DFT results

Crystal & Symmetry & Functional & Remark & E_form [eV atom⁻¹] \\
\hline
CsAgS3 & C2/c & HSE06 & - & -0.50 \\
Li2GeSO2 & Cc & r²SCAN & - & -1.62 \\
VRh3 & Pm-3m & PET-MAD-S 1.6 (machine-learned potential) & - & -0.42 \\
CsRb4CuSb2 & R-3m & HSE06 & - & -0.41 \\
HfTiZr8In2 & C2/m & r²SCAN+SOC & - & -0.14 \\
LaRh2CoGa4 & R-3m & HSE06 & doubtful: it includes the strain energy of another functional's geometry & -0.68 \\
BeZn2Hg2Te5 & Pm & revTPSS & - & -0.21 \\
Sr2SiGeH12 & R-3m & RPA@r²SCAN & - & -0.15 \\
Pd4Au3Sn & I4/mmm & r²SCAN & - & -0.29 \\
Ag3TeSeS2F & Cm & GGA-PBEsol & - & -0.27 \\
TiWMo4Cr2C8 & Fmm2 & mBEEF & doubtful: it includes the strain energy of another functional's geometry & 0.03 \\
Ge5Se6 & C2/m & LDA & doubtful: it includes the strain energy of another functional's geometry & -0.22 \\
Y3PS2 & C2/m & PET-MAD-S 1.6 (machine-learned potential) & - & -2.20 \\
BaSr2TeS2 & Cc & MACE-MPA-0 (machine-learned potential) & - & -1.96 \\
Ca2Pd2Ag & Immm & LDA & doubtful: it includes the strain energy of another functional's geometry & -0.59 \\
Li2RaGeTeSe3 & Cm & r²SCAN & - & -1.23 \\